DFT results

According to rev-vdW-DF2, Au adatom on free-standing monolayer 2H-MoSe2 (remark: not checked against measurements) has a formation energy when neutral (from fcc Au) of 2.43 eV.
According to r²SCAN+rVV10, single Hf adatom on a freestanding 1T-SnS2 monolayer (remark: depends on the cell's size; the same atoms are lower as another defect; not checked against measurements) has a formation energy when neutral (from hcp Hf) of -0.10 eV.
At the r²SCAN+rVV10 level, a V atom occupying the tungsten site next to adsorbed atomic hydrogen in a single 2H-WSe2 layer in vacuum (remark: the same atoms are lower as another defect; a lower bound, as the guest's own compounds aren't counted; not checked against measurements) shows a formation energy when neutral (W-rich, with V from bcc V and H from H2 gas) of 0.29 eV and a formation energy when neutral (Se-rich, with V from bcc V and H from H2 gas) of -1.33 eV.
According to hybrid DFT (HSE06), free-standing InSe monolayer with Si at the In site (remark: depends on the cell's size; not checked against measurements) has a formation energy when neutral (from diamond-structure Si and solid In) of 1.84 eV.
According to rev-vdW-DF2, a vacancy of S in free-standing monolayer WS2 (2H) under 4% biaxial tension (remark: not checked against measurements) has a formation energy when neutral (from α-S) of 3.53 eV, a formation energy when neutral (W-rich) of 2.36 eV and a formation energy when neutral (S-rich) of 3.53 eV.
At the rev-vdW-DF2 level, an adatom of Mo on free-standing monolayer MoS2 (2H) under 2% biaxial compression (remark: the same atoms are lower as another defect; not checked against measurements) shows a formation energy when neutral (from bcc Mo) of 5.42 eV, a formation energy when neutral (Mo-rich) of 5.42 eV and a formation energy when neutral (S-rich) of 8.06 eV.
At the rev-vdW-DF2 level, interstitial vanadium inside the layer in free-standing monolayer 2H-MoTe2 (remark: not checked against measurements) shows a formation energy when neutral (from bcc V) of 1.03 eV.
According to hybrid DFT (HSE06), an adsorbed Se adatom on a free-standing single puckered layer of GeSe (remark: not checked against measurements) has a formation energy when neutral (from solid Se) of 0.20 eV, a formation energy when neutral (Ge-rich) of 0.56 eV and a formation energy when neutral (Se-rich) of 0.20 eV.
According to hybrid DFT (HSE06), a vacancy of S beside a vacancy of S in the same plane in free-standing monolayer WSSe (Janus 2H) (remark: not checked against measurements) has a formation energy when neutral (from α-S) of 6.62 eV.
At the hybrid DFT (HSE06) level, Pd_S point defect in a free-standing Cairo-pentagonal PdS2 monolayer (remark: a hybrid suits the metal reservoir poorly; not checked against measurements) shows a formation energy when neutral (from fcc Pd and α-S) of 1.83 eV, a formation energy when neutral (S-rich) of 3.12 eV and a formation energy when neutral (Pd-rich) of 1.19 eV.
At the rev-vdW-DF2 level, vanadium on W's site in free-standing monolayer 2H-WTe2 (remark: not checked against measurements) shows a formation energy when neutral (from bcc V and bcc W) of -0.49 eV.
According to rev-vdW-DF2, Sb on Ga's site in free-standing monolayer GaTe (remark: a lower bound, as the guest's own compounds aren't counted; not checked against measurements) has a formation energy when neutral (Ga-rich, with Sb from solid Sb) of 1.69 eV and a formation energy when neutral (Te-rich, with Sb from solid Sb) of 1.11 eV.
At the rev-vdW-DF2 level, free-standing GaS monolayer with Te at the S site (remark: not checked against measurements) shows a formation energy when neutral (from solid Te and α-S) of 0.90 eV.
According to r²SCAN+rVV10, C substituting for N in free-standing single-layer h-BN (remark: not checked against measurements) has a formation energy when neutral (from graphite and N2 gas) of 4.47 eV.
According to hybrid DFT (HSE06), Zr-substitutional Hf in freestanding ML 1T-ZrS2 (remark: not checked against measurements) has a formation energy when neutral (from hcp Hf and hcp Zr) of -0.02 eV.
At the rev-vdW-DF2 level, O2 on Se's site in free-standing monolayer 1T-HfSe2 (remark: depends on the cell's size; the same atoms are lower as another defect; a lower bound, as the guest's own compounds aren't counted; not checked against measurements) shows a formation energy when neutral (Hf-rich, with O from O2 gas) of -6.77 eV and a formation energy when neutral (Se-rich, with O from O2 gas) of -4.86 eV.
According to r²SCAN+rVV10, the opposite-side S divacancy in free-standing 1T-phase monolayer HfS2 (remark: depends on the cell's size; not checked against measurements) has a formation energy when neutral (from α-S) of 8.07 eV, a formation energy when neutral (Hf-rich) of 2.86 eV and a formation energy when neutral (S-rich) of 8.07 eV.
According to r²SCAN+rVV10, (O2)_Se defect in isolated 1L 1T-SnSe2 (remark: a lower bound, as the guest's own compounds aren't counted; not checked against measurements) has a formation energy when neutral (Sn-rich, with O from O2 gas) of -3.00 eV and a formation energy when neutral (Se-rich, with O from O2 gas) of -2.45 eV.
According to rev-vdW-DF2, Re_Mo in free-standing monolayer Janus 2H-MoSSe (remark: not checked against measurements) has a formation energy when neutral (from hcp Re and bcc Mo) of 1.86 eV.
According to rev-vdW-DF2, C on Se's site in free-standing monolayer 1T-PtSe2 (remark: depends on the cell's size; not checked against measurements) has a formation energy when neutral (from graphite and solid Se) of 3.59 eV.
According to hybrid DFT (HSE06), substitutional O on the S site in a freestanding puckered GeS monolayer (remark: not checked against measurements) has a formation energy when neutral (from O2 gas and α-S) of -1.28 eV.
At the rev-vdW-DF2 level, N on As's site in free-standing monolayer arsenene (buckled honeycomb) (remark: not checked against measurements) shows a formation energy when neutral (from N2 gas and solid As) of 1.58 eV and a formation energy when neutral (with As from the monolayer itself and the rest from the elements) of 1.71 eV.
According to rev-vdW-DF2, free-standing GaSe monolayer with Ga at the Se site (remark: not checked against measurements) has a formation energy when neutral (from solid Ga and solid Se) of 2.99 eV, a formation energy when neutral (Ga-rich) of 1.93 eV and a formation energy when neutral (Se-rich) of 4.05 eV.